Calculated properties

Formula & Symmetry & Method & Result \\
\hline
Ba$_{2}$Pd$_{4}$In$_{3}$Ga & P-4m2, tetragonal & r²SCAN & modulus of the gallium nuclear quadrupole coupling e²Qq/h 12.7 MHz; highest-frequency Ga NQR line 6.35 MHz \\
NiRhBO$_{5}$ & P-1, triclinic & r2SCAN+U & modulus of the boron nuclear quadrupole coupling e²Qq/h 0.182 MHz; highest-frequency B NQR line 0.098 MHz \\
ZrPtGa2 & Cmcm & r²SCAN & modulus of the gallium nuclear quadrupole coupling e²Qq/h 11.6 MHz; highest-frequency Ga NQR line 5.97 MHz \\
Ni(VO)$_{2}$(PO$_{4}$)$_{2}$ & P2$_{1}$/c, monoclinic & r2SCAN+U & modulus of the vanadium nuclear quadrupole coupling e²Qq/h 9.52 MHz; highest-frequency V NQR line 2.03 MHz; V$_{zz}$(P) -1.47 ×10²¹ V/m²; EFG asymmetry parameter η at the P site 0.96 \\
V$_{2}$PtN & P6$_{3}$/mmc, hexagonal & r²SCAN & modulus of the nitrogen nuclear quadrupole coupling e²Qq/h 0.029 MHz; highest-frequency N NQR line 0.022 MHz \\
VMoPd$_{4}$ & Pmmm, orthorhombic & r²SCAN & modulus of the molybdenum nuclear quadrupole coupling e²Qq/h 1.19 MHz; highest-frequency Mo NQR line 0.348 MHz \\
YFeRuB$_{2}$ & I-4m2, tetragonal & r²SCAN & modulus of the ruthenium nuclear quadrupole coupling e²Qq/h 51.2 MHz; highest-frequency Ru NQR line 15.4 MHz; V$_{zz}$(B) 0.94 ×10²¹ V/m²; EFG asymmetry parameter η at the B site 0.37; modulus of the boron nuclear quadrupole coupling e²Qq/h 0.924 MHz; highest-frequency B NQR line 0.473 MHz \\
Pd$_{4}$CuAu$_{4}$ & I4/mmm, tetragonal & r²SCAN & modulus of the copper nuclear quadrupole coupling e²Qq/h 4.19 MHz; highest-frequency Cu NQR line 2.10 MHz \\
SrIr$_{2}$Ga$_{2}$B & P4/mmm, tetragonal & r²SCAN & modulus of the gallium nuclear quadrupole coupling e²Qq/h 9.62 MHz; highest-frequency Ga NQR line 4.81 MHz; V$_{zz}$(B) 2.25 ×10²¹ V/m²; EFG asymmetry parameter η at the B site 0.00; modulus of the boron nuclear quadrupole coupling e²Qq/h 2.21 MHz; highest-frequency B NQR line 1.11 MHz \\
CuTaO$_{3}$ & R-3, rhombohedral & r²SCAN & modulus of the tantalum nuclear quadrupole coupling e²Qq/h 1239 MHz; highest-frequency Ta NQR line 266 MHz; V$_{zz}$(O) 2.55 ×10²¹ V/m²; EFG asymmetry parameter η at the O site 0.35; modulus of the oxygen nuclear quadrupole coupling e²Qq/h 1.58 MHz; highest-frequency O NQR line 0.462 MHz \\
Ni$_{2}$CuAl & Cmmm, orthorhombic & r²SCAN & modulus of the copper nuclear quadrupole coupling e²Qq/h 6.89 MHz; highest-frequency Cu NQR line 3.47 MHz; V$_{zz}$(Al) -0.43 ×10²¹ V/m²; EFG asymmetry parameter η at the Al site 0.37; modulus of the aluminum nuclear quadrupole coupling e²Qq/h 1.54 MHz; highest-frequency Al NQR line 0.449 MHz \\
Sr$_{6}$Os$_{2}$ON$_{6}$ & R-3, rhombohedral & r²SCAN & modulus of the oxygen nuclear quadrupole coupling e²Qq/h 0.240 MHz; highest-frequency O NQR line 0.072 MHz; V$_{zz}$(N) 2.19 ×10²¹ V/m²; EFG asymmetry parameter η at the N site 0.57; modulus of the nitrogen nuclear quadrupole coupling e²Qq/h 1.08 MHz; highest-frequency N NQR line 0.967 MHz \\
CaLaPd$_{5}$Ga$_{2}$ & P4/mmm, tetragonal & r²SCAN & modulus of the lanthanum nuclear quadrupole coupling e²Qq/h 19.1 MHz; highest-frequency La NQR line 4.09 MHz; V$_{zz}$(Ga) -0.74 ×10²¹ V/m²; EFG asymmetry parameter η at the Ga site 0.00; modulus of the gallium nuclear quadrupole coupling e²Qq/h 3.04 MHz; highest-frequency Ga NQR line 1.52 MHz \\
BaBe$_{2}$H$_{6}$ & C2/c, monoclinic & r²SCAN & modulus of the beryllium nuclear quadrupole coupling e²Qq/h 0.458 MHz; highest-frequency Be NQR line 0.261 MHz \\
LaCu$_{3}$Co$_{4}$O$_{12}$ & Im-3, cubic & r2SCAN+U & modulus of the copper nuclear quadrupole coupling e²Qq/h 75.0 MHz; highest-frequency Cu NQR line 37.6 MHz; V$_{zz}$(Co) -1.23 ×10²¹ V/m²; EFG asymmetry parameter η at the Co site 0.88; modulus of the cobalt nuclear quadrupole coupling e²Qq/h 12.5 MHz; highest-frequency Co NQR line 2.45 MHz \\
C8H6ClNO2 & P212121 & r2SCAN+rVV10 & modulus of the chlorine nuclear quadrupole coupling e²Qq/h 69.4 MHz; highest-frequency Cl NQR line 34.8 MHz \\